According to rev-vdW-DF2, adsorbed Ru(CO) on Ru(0001) has a shortest Ru_ads–Ru_surf distance of 2.39 Å, a shortest interfacial C–Ru bond, adsorbate C to surface Ru of 1.99 Å, a r(Ru–C) within the adsorbate of 2.03 Å and a r(C–O) within the adsorbate of 1.19 Å.